First-principles data

F_O–Hf_Al in sapphire (alumina) was studied in PBE0 (remark: some electrons of F_O–Hf_Al(-3) may be the host's own), where its transition level above valence band (-2/-3) equals 8.17 eV.
H_i in CdBeSe2 [#33] was studied in DD-RSH-CAM, where its transition level above valence band (+1/-1) equals 2.04 eV and its transition level below conduction band (+1/-1) equals 1.27 eV.
Within HSE06, Sb_Ge in Ca2GeSiN4 [#82] is found to have a transition level above valence band (+1/-1) of 3.13 eV and a transition level below conduction band (+1/-1) of 1.88 eV.
Within r²SCAN with HSE06 band edges, Ge_P in MgP2 [#96] (Wyckoff position 8b at (0.2, 0.72, 0.44)) is found to have a transition level above valence band (+1/0) of 0.43 eV, a transition level below conduction band (+1/0) of 1.72 eV, a transition level above valence band (0/-1) of 1.18 eV and a transition level below conduction band (0/-1) of 0.98 eV.
Within HSE06, Zn_Si–H_i in silicon (Si) is found to have a transition level above valence band (0/-1) of 0.25 eV and a transition level below conduction band (0/-1) of 0.89 eV.
Si_Al in K3AlAs2 [#2] (crystallographic site 2i, (x, y, z) = (0.17, 0.11, 0.51)) was studied in HSE06, where its transition level above valence band (+1/0) equals 1.12 eV and its transition level below conduction band (+1/0) equals 0.03 eV.
Interstitial Ta in monoclinic ZrO2 [P21/c] was studied in r²SCAN with HSE06 band edges (remark: further charges may be stable), where its transition level above valence band (+2/+1) equals 3.99 eV and its transition level below conduction band (+2/+1) equals 1.21 eV.
Within PBE0, Zr on Al's site next to a vacancy of N in wurtzite AlN [P63mc] (remark: Zr_Al–v_N(+4) may not be converged; at or just beyond a band edge in HSE06) is found to have a transition level above valence band (+4/+3) of 0.29 eV and a transition level below conduction band (+4/+3) of 6.03 eV.